DFT results

A phosphorus-on-carbon substitution (site 2 of 3) in 6H-SiC (substitution level 1/24) was studied in MACE-MPA-0 (machine-learned potential), where its substitution energy E_sub equals 2.29 eV.
Within rev-vdW-DF2, a lead-on-aluminum substitution in Ga4Al2P5N [#5] (substitution level 1/6) (remark: doubtful: it includes the strain energy of another functional's geometry) is found to have a substitution energy E_sub of 3.02 eV.
Within PBE+D3(BJ), a gallium-on-tin substitution in SnGeSe4 [#164] (substitution level 1/4) is found to have a substitution energy E_sub of 0.27 eV.
A titanium-on-scandium substitution (site 3 of 3) in Sc2GaN3 [#2] (substitution level 1/8) was studied in DFT-PBE, where its substitution energy E_sub equals 0.70 eV.
Within rVV10, F substituting for S (next to 3 Mo) in TiMoS2Se2 [P3m1] (1 in 8) is found to have a substitution energy E_sub of -0.54 eV.
Within DFT-PBE, a gallium-on-silicon substitution in alpha-quartz SiO2 (substitution level 1/9) is found to have a substitution energy E_sub of 5.61 eV.
Within SevenNet-0 (machine-learned potential), Cu substituting for Zn (site 4 of 4) in Zn3S2Se [R3] (1 in 12) is found to have a substitution energy E_sub of 1.20 eV.
A zirconium-on-tantalum substitution in LuTaO4 [#13] (substitution level 1/4) was studied in DFT-PBE, where its substitution energy E_sub equals 1.37 eV.
Within SCAN, a phosphorus-on-selenium substitution in 1T-HfSe2 [#164] (substitution level 1/18) (remark: doubtful: it includes the strain energy of another functional's geometry) is found to have a substitution energy E_sub of 2.07 eV.
Within PET-OMat-S (machine-learned potential), Te substituting for As (next to 4 Ga) in Ga2AlAs3 [P3m1] (1 in 12) is found to have a substitution energy E_sub of 0.47 eV.
In substituting for Ga (next to 4 As) in Ga3As2Sb [I-4m2] (1 in 15) was studied in DFT-PBE, where its substitution energy E_sub equals 0.17 eV.
P substituting for Ge (site 2 of 5) in Ge9Si [I-4m2] (1 in 27) was studied in DFT (LDA) (remark: doubtful: it includes the strain energy of another functional's geometry), where its substitution energy E_sub equals 0.59 eV.
Within DFT-PBE, a tellurium-on-bromine substitution in rock-salt NaBr (substitution level 1/16) is found to have a substitution energy E_sub of 3.29 eV.
An arsenic-on-selenium substitution (site 1 of 3) in W3MoSe3Te5 [#6] (substitution level 1/6) was studied in MACE-MPA-0 (machine-learned potential) (remark: doubtful: it includes the strain energy of another functional's geometry), where its substitution energy E_sub equals 1.39 eV.
A nitrogen-on-oxygen substitution in cuprite Cu2O (substitution level 1/8) was studied in DFT-PBE, where its substitution energy E_sub equals 2.45 eV.
An iron-on-titanium substitution in TiTaW2Mo4 [#166] (substitution level 1/4) was studied in DFT-r2SCAN (remark: doubtful: it includes the strain energy of another functional's geometry), where its substitution energy E_sub equals 1.33 eV.
An iodine-on-chlorine substitution (site 2 of 2) in CsRbO6Cl2 [#160] (substitution level 1/6) was studied in DFT-r2SCAN (remark: doubtful: it includes the strain energy of another functional's geometry), where its substitution energy E_sub equals -1.16 eV.
Within DFT-PBEsol, a carbon-on-nitrogen substitution (next to 3 Si) in Ge3Si3N8 [#146] (substitution level 1/16) is found to have a substitution energy E_sub of 3.03 eV.
A tin-on-arsenic substitution (site 2 of 4) in GaAl5As6 [#25] (substitution level 1/12) was studied in DFT-PBEsol, where its substitution energy E_sub equals 1.88 eV.
A selenium-on-arsenic substitution in Al2SbAs [#115] (substitution level 1/8) was studied in DFT-PBEsol, where its substitution energy E_sub equals 0.34 eV.
Within DFT-PBEsol, a chlorine-on-tellurium substitution (next to 1 Hg and 3 Zn) in HgZnTe2 [#156] (substitution level 1/18) (remark: doubtful) is found to have a substitution energy E_sub of 0.26 eV.
A lead-on-indium substitution in InGaSe2 [#187] (substitution level 1/8) was studied in PBE+D3(BJ), where its substitution energy E_sub equals 1.30 eV.
A gold-on-palladium substitution (site 2 of 3) in Y3Pd4 [#148] (substitution level 1/16) was studied in rev-vdW-DF2 (remark: doubtful: it includes the strain energy of another functional's geometry), where its substitution energy E_sub equals 0.12 eV.
Within DFT-PBE, a molybdenum-on-titanium substitution in ZrTiSi4 [#38] (substitution level 1/5) (remark: doubtful: it includes the strain energy of another functional's geometry) is found to have a substitution energy E_sub of 1.46 eV.
Sb substituting for Se in GeSSe [P3m1] (1 in 9) was studied in PET-MAD-S 1.6+D3(BJ) (machine-learned potential), where its substitution energy E_sub equals 0.41 eV.
A zinc-on-aluminum substitution (site 2 of 2) in GaAlN2 [#156] (substitution level 1/8) was studied in DFT-PBEsol, where its substitution energy E_sub equals 4.41 eV.
Within DFT-r2SCAN, Sn substituting for Sb in ScGeSbTe4 [R3m] (1 in 4) (remark: doubtful: it includes the strain energy of another functional's geometry) is found to have a substitution energy E_sub of -0.69 eV.
Within r2SCAN+SOC, a molybdenum-on-tantalum substitution in C15 Be2Ta (substitution level 1/8) is found to have a substitution energy E_sub of -0.50 eV.
A germanium-on-antimony substitution in aurostibite (AuSb2) (substitution level 1/16) was studied in DFT-r2SCAN (remark: doubtful: it includes the strain energy of another functional's geometry), where its substitution energy E_sub equals 0.35 eV.
A molybdenum-on-titanium substitution (site 1 of 2) in HfTiSi3Ge [#8] (substitution level 1/4) was studied in WC (remark: doubtful: it includes the strain energy of another functional's geometry), where its substitution energy E_sub equals 1.57 eV.
Within DFT-PBE, a sulfur-on-boron substitution in YB2C2 [#127] (substitution level 1/16) (remark: doubtful: it includes the strain energy of another functional's geometry) is found to have a substitution energy E_sub of 4.46 eV.
A tin-on-aluminum substitution (next to 2 P and 2 Sb) in Al3PSb2 [#8] (substitution level 1/15) was studied in PET-OMat-S (machine-learned potential), where its substitution energy E_sub equals 0.92 eV.